DFT results

At the DFT-r2SCAN level, an O atom (bonded to 3 In and 1 Ga; 3.68 Å from the defect) at an O vacancy holding two H (charge +2; as one H on metal and a hydroxyl; the missing O was bonded to 3 Ga; nearest metals Ga at 1.8 Å, Ga at 2.3 Å, Ga at 2.7 Å, Ga at 3.0 Å and Ga at 3.0 Å) in non-crystalline In-Ga oxide of metal composition In:Ga = 1:2 (remark: such values missed their lab check; a learned potential made the glass) shows a quadrupole coupling C_Q of ¹⁷O of 1.88 MHz and a field-gradient asymmetry η of 0.81.

At the LAK on r2SCAN geometries level, an O atom (bonded to 2 In and 1 Ga; 3.00 Å from the defect) at an O vacancy (charge +2; the missing O was bonded to 1 In, 1 Ga and 1 Zn; nearest metals Ga at 2.1 Å, Zn at 2.1 Å, In at 2.2 Å, Ga at 3.1 Å and Ga at 3.3 Å) in amorphous multicomponent oxide with In, Ga and Zn cations in a mole ratio of 3:2:1 (remark: such values missed their lab check; a learned potential made the glass) shows a quadrupole coupling C_Q of ¹⁷O of 4.54 MHz.

According to DFT-r2SCAN, an O atom (bonded to 2 Ga and 1 Zn; to 2 Ga and 2 Zn without the defect; 3.00 Å from the defect) at interstitial H (charge +1; as a hydroxyl; nearest metals Ga at 2.4 Å, Zn at 2.6 Å, Zn at 2.9 Å, Ga at 3.2 Å and Zn at 3.2 Å) in non-crystalline Ga-Zn oxide of metal composition Ga:Zn = 1:1 (remark: such values missed their lab check; a learned potential made the glass; includes a lasting rearrangement of the glass) has a quadrupole coupling C_Q of ¹⁷O of 5.21 MHz and a field-gradient asymmetry η of 0.57.

At the LAK on r2SCAN geometries level, an O atom (bonded to 1 In, 1 Ga and 1 Zn at 1.81 to 2.00 Å) in amorphous multicomponent oxide with In, Ga and Zn cations in a mole ratio of 1:2:1 (defect-free, quenched sample 5) (remark: such values missed their lab check; a learned potential made the glass) shows a quadrupole coupling C_Q of ¹⁷O of 4.70 MHz.

At the r2SCAN with semicore states level, an O atom (bonded to 1 In and 3 Ga at 1.90 to 2.56 Å) in amorphous multicomponent oxide with In, Ga and Zn cations in a mole ratio of 2:3:1 (defect-free, quenched sample 5) (remark: such values missed their lab check; a learned potential made the glass; the sign means little, as η is near 1) shows a quadrupole coupling C_Q of ¹⁷O of 2.00 MHz.

According to HSE06 on r2SCAN geometries, an O atom (bonded to 2 In and 2 Zn; 3.69 Å from the defect) at an O vacancy holding one H (charge -1; as H on metal; the missing O was bonded to 1 In and 3 Zn; nearest metals In at 1.7 Å, Zn at 1.9 Å, Zn at 2.0 Å, Zn at 2.2 Å and Zn at 3.1 Å) in non-crystalline In-Zn oxide of metal composition In:Zn = 1:3 (remark: such values missed their lab check; a learned potential made the glass; it may ionize in a larger cell; metals trap two of the electrons, and in HSE06 such forms are almost never as stable as charge +1) has a quadrupole coupling C_Q of ¹⁷O of 2.94 MHz.

According to r2SCAN with semicore states, an O atom (bonded to 1 In, 1 Ga and 1 Zn at 1.79 to 2.10 Å) in amorphous In-Ga-Zn oxide (In:Ga:Zn = 5:1:3) (defect-free, quenched sample 5) (remark: such values missed their lab check; a learned potential made the glass) has a quadrupole coupling C_Q of ¹⁷O of 4.49 MHz.

According to LAK on r2SCAN geometries, an O atom (bonded to 3 Ga; 3.25 Å from the defect) at interstitial H (charge +1; as a hydroxyl; nearest metals Ga at 2.3 Å, Ga at 2.4 Å, Ga at 2.4 Å, Ga at 2.5 Å and Ga at 2.9 Å) in non-crystalline Ga₂O₃ (remark: such values missed their lab check; a learned potential made the glass) has a quadrupole coupling C_Q of ¹⁷O of 4.44 MHz.

According to DFT-r2SCAN, an O atom (neighbours Ga at 1.83 Å (which has 4 O), Zn at 2.02 Å (4 O), In at 2.09 Å (5 O); 2.58 Å from the defect) at an O vacancy (charge +2; the missing O was bonded to 2 In, 1 Ga and 1 Zn; nearest metals Zn at 2.2 Å, Ga at 2.3 Å, In at 2.5 Å, In at 2.5 Å and Ga at 3.2 Å) in amorphous multicomponent oxide with In, Ga and Zn cations in a mole ratio of 4:1:1 (remark: such values missed their lab check; a learned potential made the glass; includes a lasting rearrangement of the glass) has a quadrupole coupling C_Q of ¹⁷O of 5.77 MHz and a field-gradient asymmetry η of 0.51.

At the HSE06 on r2SCAN geometries level, an O atom (bonded to 1 Ga and 3 Zn; 3.64 Å from the defect) at an O vacancy holding one H (charge +1; as H on metal; the missing O was bonded to 1 Ga and 3 Zn; nearest metals Ga at 1.8 Å, Zn at 2.0 Å, Zn at 2.3 Å, Zn at 2.8 Å and Ga at 3.4 Å) in amorphous multicomponent oxide with In, Ga and Zn cations in a mole ratio of 1:3:6 (remark: such values missed their lab check; a learned potential made the glass; the sign means little, as η is near 1) shows a quadrupole coupling C_Q of ¹⁷O of -2.12 MHz.

At the DFT-r2SCAN level, an O atom (bonded to 1 In and 2 Ga; 2.93 Å from the defect) at an O vacancy with one H 4.4 Å away (charge +1; as H on metal; the missing O was bonded to 1 In and 2 Ga; the metals nearest to the vacant site are Ga at 2.1 Å, Ga at 2.5 Å, In at 2.7 Å, In at 3.1 Å and Ga at 3.2 Å) in non-crystalline In-Ga oxide of metal composition In:Ga = 2:1 (remark: such values missed their lab check; a learned potential made the glass) shows a quadrupole coupling C_Q of ¹⁷O of 6.91 MHz and a field-gradient asymmetry η of 0.15.

According to DFT-r2SCAN, an O atom (bonded to 1 In and 3 Zn; 2.56 Å from the defect) at interstitial H (charge -1; as H on metal; nearest metals Zn at 1.6 Å, In at 1.9 Å, Zn at 2.2 Å, Zn at 3.1 Å and In at 3.2 Å) in amorphous In-Zn oxide (In:Zn = 1:5) (remark: such values missed their lab check; a learned potential made the glass; usually not the lowest form at this charge; includes a lasting rearrangement of the glass) has a quadrupole coupling C_Q of ¹⁷O of 1.75 MHz and a field-gradient asymmetry η of 0.47.

According to HSE06 on r2SCAN geometries, an O atom (bonded to 3 Ga; 3.37 Å from the defect) at interstitial H (charge -1; as H on metal; nearest metals Ga at 1.5 Å, Ga at 2.7 Å, Ga at 2.8 Å, Ga at 3.2 Å and Zn at 3.4 Å) in amorphous Ga-Zn oxide (Ga:Zn = 5:1) (remark: such values missed their lab check; a learned potential made the glass; usually not the lowest form at this charge) has a quadrupole coupling C_Q of ¹⁷O of 5.99 MHz.

According to HSE06 on r2SCAN geometries, an O atom (bonded to 1 Ga and 2 Zn; 2.96 Å from the defect) at an O vacancy (charge 0; the missing O was bonded to 1 Ga and 3 Zn; nearest metals Zn at 1.7 Å, Zn at 1.8 Å, Zn at 1.9 Å, Ga at 3.0 Å and Zn at 3.2 Å) in non-crystalline Ga-Zn oxide of metal composition Ga:Zn = 1:2 (remark: such values missed their lab check; a learned potential made the glass; includes a lasting rearrangement of the glass) has a quadrupole coupling C_Q of ¹⁷O of 5.23 MHz.

According to LAK on r2SCAN geometries, an O atom (bonded to 3 In; 2.89 Å from the defect) at an O vacancy holding one H (charge +1; as H on metal; the missing O was bonded to 1 In and 2 Ga; nearest metals Ga at 1.9 Å, Ga at 1.9 Å, In at 2.4 Å, In at 3.4 Å and Ga at 3.5 Å) in non-crystalline In-Ga oxide of metal composition In:Ga = 1:1 (remark: such values missed their lab check; a learned potential made the glass) has a quadrupole coupling C_Q of ¹⁷O of 5.56 MHz.

According to DFT-r2SCAN, an O atom (bonded to 3 In; 3.09 Å from the defect) at an O vacancy holding one H (charge -1; as H on metal; the missing O was bonded to 2 In, 1 Ga and 1 Zn; nearest metals Zn at 2.0 Å, Ga at 2.1 Å, In at 2.3 Å, In at 2.5 Å and In at 3.2 Å) in amorphous multicomponent oxide with In, Ga and Zn cations in a mole ratio of 3:1:1 (remark: such values missed their lab check; a learned potential made the glass; it may ionize in a larger cell; metals trap two of the electrons, and in HSE06 such forms are almost never as stable as charge +1) has a quadrupole coupling C_Q of ¹⁷O of 3.51 MHz and a field-gradient asymmetry η of 0.46.